Simulation summary

optB88-vdW on rev-vdW-DF2 geometries predicts that an ordered monolayer of the carboxylic acid C3H6O2 (R-COOH → RCOO* + ½ H2, R = ethyl) on bare Ir(111) substrate (surface density 4.49 molecules per nm², 2 in each cell) (remark: not checked against measurements; noisy by about 0.05 eV) has a work function of the surface without the monolayer of 5.77 eV.